Computed values

With LAK on r2SCAN geometries, we obtain for an In atom (bonded to 6 O; 3.86 Å from the defect) at an O vacancy (charge +2; the missing O was bonded to 3 In; nearest metals In at 2.1 Å, In at 2.5 Å, In at 3.3 Å, In at 3.4 Å and In at 3.5 Å) in amorphous In2O3 (remark: such values missed their lab check, which had only other elements; a learned potential made the glass; includes a lasting rearrangement of the glass) a quadrupole coupling C_Q of ¹¹⁵In of 165 MHz.

With transition-state theory with Eckart tunneling on r2SCAN-D4//ωB97X-D3(BJ), we obtain for the gas-phase ligand exchange Rh(acac)(cod) + Zn(C2H5)2 → Rh(C2H5)(cod) + Zn(C2H5)(acac) (acac: acetylacetonate, cod: 1,5-cyclooctadiene) (remark: not checked against measurements; part of the path wasn't followed, so the barrier may be higher) a log10 of the rate constant in cm³ molecule⁻¹ s⁻¹ (100 °C, high-pressure limit) of -17.9, a log10 of the rate constant in cm³ molecule⁻¹ s⁻¹ (200 °C, high-pressure limit) of -17.6, a log10 of the rate constant in cm³ molecule⁻¹ s⁻¹ (300 °C, high-pressure limit) of -17.4 and a log10 of the rate constant in cm³ molecule⁻¹ s⁻¹ (400 °C, high-pressure limit) of -17.2.

With HSE06, we obtain for a substitutional Ge impurity at the Al site in alpha-aluminum(III) oxide (charge 0, spin 1/2, about C3 symmetry, nucleus: Al with 6 O at 1.86 to 1.97 Å, 2.75 Å from the atom with the most spin) (remark: this charge is never the stable one; the isotropic part lacks core polarization) an isotropic ²⁷Al hyperfine coupling a of -3.00 MHz and an axial ²⁷Al hyperfine coupling b (A∥ = a + 2b) of 0.58 MHz.

With dielectric-dependent range-separated hybrid r2SCAN, we obtain for a vacancy of B beside an adatom of H in free-standing monolayer h-BN (remark: the conduction band edge is a weakly bound state; such values missed their lab check) a transition level below conduction band (0/-1) of 3.91 eV.